Calculations on Y4P2Te [R-3m] with r2SCAN+rVV10 yield a partial DOS of Y 4d states at EF per eV and Y atom of 0.64, a partial DOS of P 3p states at EF per eV and P atom of 0.041, a partial DOS of Te 5s states at EF per eV and Te atom of 0.001 and a partial DOS of Te 5p states at EF per eV and Te atom of 0.061.
With r2SCAN+U, we obtain for KFe3(SO4)2(OH)6 [R-3m] a S quadrupolar coupling magnitude of 2.88 MHz and a highest NQR transition frequency for S of 1.44 MHz.